DFT results

W (tungsten) (Im3̄m) by PBEsol → cohesive energy 9.14 eV/atom [measured: cohesive energy = 850 kJ/mol]
bare Ru(0001), reaction [C2H5O]* + Hf(NMe2)4 → NMe2* + [C2H5O]Hf(NMe2)3 (Hf(NMe2)4 = tetrakis(dimethylamido)hafnium) at a full inhibitor layer of ethanol (bound by EtOH → C2H5O* + ½ H2; 5.7 per nm²), less one molecule per cell,, 1.57 nm² cell, gas at 10 Pa by transition-state theory on r²SCAN+rVV10 (remark: not checked against measurements; from a constrained structure, not a true saddle; the separated products may be too high; the top may be a constrained point on the way into the layer; with estimated vibrations) → log10 of the net rate per site in s⁻¹, ignoring competing reactions (150 °C) -14.4, log10 of the net rate per site in s⁻¹, ignoring competing reactions (250 °C) -12.9, log10 of the net rate per site in s⁻¹, ignoring competing reactions (350 °C) -11.9
As_Si substitutional defect at the (101) twin boundary in C54-type TiSi₂, solute coverage of one atom per 0.80 nm², a < b < c setting by RPBE (remark: not checked against measurements) → segregation energy from a substitutional site in bulk TiSi2 (negative if bound) (most stable site) 0.16 eV
the gas-phase dissociative electron attachment e⁻ + HCOF → HCO⁻ + F by ωB97M-V//ωB97X-D3(BJ) (remark: not checked against measurements) → thermochemical threshold energy at 0 K 4.81 eV
ferroelectric orthorhombic zirconia, Mn(Zr) defect by DD-RSH-CAM (remark: this charge state isn't settled) → distance from the Mn atom to its nearest neighbour, O (charge -1) 1.93 Å, displacement of the Mn atom from the lattice site (charge -1) 0.24 Å, distance from the Mn atom to its nearest neighbour, O (charge -2) 2.10 Å, displacement of the Mn atom from the lattice site (charge -2) 0.10 Å, distance from the Mn atom to its nearest neighbour, O (charge -3) 2.12 Å, displacement of the Mn atom from the lattice site (charge -3) 0.11 Å
SrZrO₃ crystallized in a perovskite lattice, film orientation: (110), biaxial strain: 0%, SG: P1̄ by r²SCAN+rVV10 (remark: not checked against measurements) → mean bond length of Sr 2.672 Å, shortest bond of Sr 2.512 Å, effective coordination number of Sr 7.8, largest displacement of Sr from its ideal site 0.18 Å, mean bond length of Zr 2.097 Å, shortest bond of Zr 2.095 Å
MoO3 adsorbed on Mo(110) by detailed balance with unit sticking on r²SCAN+rVV10//rev-vdW-DF2 (remark: the same calculation in rev-vdW-DF2 missed its lab check on binding energies; some starts fell apart, so it may be short-lived) → log10 of the desorption rate constant in s⁻¹ (200 °C) -53.0, log10 of the desorption rate constant in s⁻¹ (300 °C) -40.7, log10 of the desorption rate constant in s⁻¹ (400 °C) -32.1
LiBaGe₂ (Pnma), r2SCAN-relaxed structure, b < a < c by r²SCAN with spin–orbit coupling → ballistic conductance per area (across the (111) plane) 0.217 ×10¹⁵ S/m²